compound	symmetry	functional	shear modulus [GPa]	Young's modulus [GPa]	experiment
Au2P2Pb	Cmcm	r2SCAN+rVV10	31	85	-
AlO5ScTi	Amm2	r2SCAN	84	218	-
Ca2Pd6B	Fm-3m	r2SCAN	48	128	-
AlB2	P6/mmm	r2SCAN	126	311	Young's modulus = 412 GPa
CuGaSiY	Cmcm	r2SCAN	72	177	-
In3Li5Nb5Rh5Tl2	R3m	r2SCAN+rVV10	67	175	-